Task: estimate the PBEsol ΔSCF on r2SCAN+rVV10 geometries result for a surface Ge atom (bonded to O and 2 Ge, and to O of the adsorbate; 1.6 Å below the adsorbate-free surface's top heavy atom) beside reacted N2O (split into N2 (with no bond to the surface) and O (on Ge)) on germanium (100) surface (2×1) whose dimers each carry one hydrogen atom and one OH group, with all the groups on the same side of the row (coverage 0.78 per nm²) (remark: a 3p hole stands in for the 3d one; other products may be lower).
Answer: BE(Ge 3d5/2) relative to E_vac of the surface prior to adsorption (single-line experimental calibration) 34.73 eV and binding energy offset of the germanium 3d5/2 photoemission peak from the substrate's own peak 0.86 eV

Q: What does HSE06 ΔSCF on r2SCAN+rVV10 geometries give for a surface Ge atom (bonded to 3 Si, and to In of the adsorbate; 0.3 Å below the adsorbate-free surface's top heavy atom) beside reacted InMe3 (split into CH3In (on Ge and Si), CH3 (on Ge) and CH3 (on Si)) on clean Si0.5Ge0.5(100)-p(2×2) with buckled dimers (coverage 0.82 per nm²) (remark: its lab check passed, but had no case like this; one random arrangement of the alloy; a 3p hole stands in for the 3d one; other products may be lower)?
A: The BE(Ge 3d5/2) relative to E_vac of the surface prior to adsorption (single-line experimental calibration) is 33.68 eV and the binding energy offset of the germanium 3d5/2 photoemission peak from the substrate's own peak is -0.26 eV.